{"compound": "trigonal TaMoS2Se2", "space_group": "No. 156", "system": "V_Ta^{0} defect, 24-atom cell, chemical potentials of the pure elements", "method": "PBE+D3(BJ)", "formation energy [eV]": 4.36}
{"compound": "tetragonal YSc4N5", "space_group": "No. 87", "method": "PBE", "average volume per atom [Å^3/atom]": 12.2}
{"compound": "HfNbMo2Co4Si4", "space_group": "Pm", "method": "SevenNet-l3i5 (machine-learned potential)", "formation enthalpy [eV per atom]": -0.70}
{"compound": "TiZrNTe2", "system": "V substituting for Zr in a sheet, 1 in 7", "method": "PBEsol", "remark": "doubtful", "vacuum work function [eV]": 4.41}
{"compound": "orthorhombic indium(I) iodide", "space_group": "No. 63", "system": "S_I defect, on 1 of 12 sublattice sites", "method": "rev-vdW-DF2", "length of lattice vector a [Å]": 4.798, "b [Å]": 12.71, "lattice parameter c [Å]": 4.613, "average nearest-neighbor distance at the 5-coordinate dopant site [Å]": 2.875, "relative change in volume per atom [%]": -5.025}
{"compound": "tetragonal ordered Hf0.5Zr0.5Se2(100) slab", "space_group": "No. 119", "system": "5.3 Å slab", "method": "PBEsol", "EA [eV]": 5.04}
{"compound": "Sb2Se2Te", "system": "free-standing 2D crystal", "method": "PBEsol+D3(BJ)", "ionization potential (IP) [eV]": 5.57}
{"compound": "monoclinic ScAgBr4", "space_group": "No. 10", "system": "free-standing 2D crystal, 1-layer-thick film", "method": "LDA", "EA [eV]": 4.94}